{"formula": "gaseous SbMe2(OSiMe3)⁺", "case": "doublet, cation of: dimethyl(trimethylsiloxo)antimony", "xc": "ωB97X-D3(BJ)", "zero-point energy [eV]": 5.147}
{"formula": "hexagonal SiC (silicon carbide)", "sg": "P63mc, No. 186", "case": "substitutional Cl on the C site at the Si core of the vacancy Frank partial, 4H polytype, b = 1/4[0001], u = ⟨11-20⟩, stacking-fault plane (0001), lowest-energy core model found, linear defect density 1 per 12.3 Å", "xc": "HSE06 on r²SCAN geometries", "remark": "not checked against measurements; an electronic state is unsure", "most stable charge state (at the core, Fermi level at mid-gap) [e]": 1, "most stable charge state (in the bulk, Fermi level at mid-gap) [e]": 3, "transition level above the bulk valence band (+3/+1, at the core) [eV]": 1.03, "transition level above the bulk valence band (+3/+2, in the bulk) [eV]": 1.85, "transition level above the bulk valence band (+2/+1, in the bulk) [eV]": 2.23, "transition level above the bulk valence band (+1/0, in the bulk) [eV]": 2.52}
{"formula": "MgO", "sg": "Fm-3m", "case": "Cu on Mg's site, charge +1, spin 1, about Oh symmetry, nucleus: Mg with 6 O at 2.08 to 2.11 Å, 2.98 Å from the atom with the most spin, mean of 12 alike", "xc": "r²SCAN on HSE06 geometries", "remark": "the sign means little, as η is near 1", "quadrupole coupling eQVzz/h of ²⁵Mg [MHz]": -1.00}
{"formula": "2H-WS2", "sg": "P63/mmc", "case": "Mo on W's site next to interstitial H, 2H polytype, at the measured lattice, charge -1, Cs symmetry, atom: the defect's H, with 1 S as neighbours", "xc": "r2SCAN", "single-atom (Einstein) wavenumber (stiffest axis, with all other atoms held) [cm-1]": 1690, "single-atom (Einstein) wavenumber (middle axis, with all other atoms held) [cm-1]": 821, "single-atom (Einstein) wavenumber (softest axis, with all other atoms held) [cm-1]": 718}
{"formula": "perovskite CaTiO3 with 1 Bi_Ca and 1 Li_Ca substitutions in 8 formula units", "case": "Pm-symmetry configuration, lowest in energy of those found, stress σ = 0", "xc": "PBEsol", "remark": "not checked against measurements", "lowest zone-center optical phonon (40-atom cell, no LO-TO splitting) [cm-1]": 61, "highest zone-center optical phonon (40-atom cell, no LO-TO splitting) [cm-1]": 797}
{"formula": "amorphous In-Ga-Zn-O (In:Ga:Zn = 1:3:6)", "case": "O atom (bonded to 1 In, 1 Ga and 2 Zn; 3.19 Å from the defect) at interstitial H (charge -1; as H on metal; nearest metals Zn at 1.7 Å, Zn at 1.8 Å, Zn at 1.9 Å, Zn at 2.4 Å and Ga at 3.1 Å)", "xc": "HSE06 on r²SCAN geometries", "remark": "such values missed their lab check; a learned potential made the glass; usually not the lowest form at this charge; includes a lasting rearrangement of the glass", "quadrupole coupling C_Q of ¹⁷O [MHz]": 2.18}
{"formula": "amorphous In-Ga-Zn-O (In:Ga:Zn = 3:1:1)", "case": "In atom (bonded to 5 O; 3.66 Å from the defect) at an O vacancy holding two H (charge 0; as two H on metals; the missing O was bonded to 3 In and 1 Zn; nearest metals In at 2.1 Å, In at 2.1 Å, Zn at 2.3 Å, In at 2.5 Å and Zn at 2.9 Å)", "xc": "LAK on r²SCAN geometries", "remark": "such values missed their lab check, which had only other elements; a learned potential made the glass", "quadrupole coupling C_Q of ¹¹⁵In [MHz]": 197}
{"formula": "intermediate in the aqueous cleavage of the B-O bond of B(OH)F-OSi(OH)3 (a cluster model of borosilicate glass) by two HF", "case": "3 further explicit waters, etchant at 1 mol/L, its parts already together, associative path; at this point: adduct", "xc": "B3LYP-D4/C-PCM", "B-O distance (bond to the leaving group) [Å]": 1.428}
{"formula": "As2Se3 in the amorphous state", "case": "one N2 molecule, single-cell bottleneck, center-to-nearest-atom distance 2.2 Å in the pristine glass, closest approach 2.96 Å between N and As", "xc": "r²SCAN+rVV10", "remark": "not checked against measurements; a learned potential made the glass; a lower path may be missing", "barrier to permeation (highest point of the easiest path through the glass, relative to the free gas) [eV]": 0.86, "barrier to diffusion (highest point of the easiest path through the glass, relative to the lowest site) [eV]": 1.02, "zero-point correction to the barrier to permeation [eV]": 0.04}
{"formula": "magnesium on the indium site near the interface of a-HfO2 on a-In3GaZn2O8", "case": "at a depth of 1.1 Å in amorphous In3GaZn2O8 from interface 2, 6-fold coordinated by O", "xc": "r2SCAN", "remark": "one site in one model; a metastable level in HSE06; the glass itself may hold the carrier; not converged with the cell's size; the same calculation in HSE06 missed its lab check", "transition level above valence band of amorphous In3GaZn2O8 (0/-1) [eV]": 0.22}
{"formula": "single titanium adatom on rhodium (111) subjected to 1.5% in-plane biaxial compression", "xc": "PBEsol", "distance to the nearest Rh atom (at its lowest site) [Å]": 2.29, "height above the clean surface's outermost atom (at its lowest site) [Å]": 1.72, "Bader charge (at its lowest site) [e]": 1.16, "magnitude of its Hirshfeld spin moment (at its lowest site) [μB]": 0.00, "energy in the hcp hollow less that in the fcc hollow [eV]": -0.202}
{"formula": "(110) surface of iron with one adatom", "case": "reaction Fe* + CH3COOH(g) → Fe(CH3COO)* + 0.5 H2(g) at the added Fe atom (originally bonded to 4 Fe), simulation cell with a 1.44 nm² cross-section parallel to the surface", "xc": "RPBE//r²SCAN+rVV10", "remark": "not checked against measurements; a state may be metastable", "reaction energy of the ligand's uptake [eV]": -0.92}